DFT results

Crystal & Symmetry & Functional & Lowest zone-centre optic mode frequency (negative when imaginary) [cm-1] \\
\hline
CsTlBr2 (cesium thallium bromide) & #166 & PET-OMAD-S (machine-learned potential) & 35.58 \\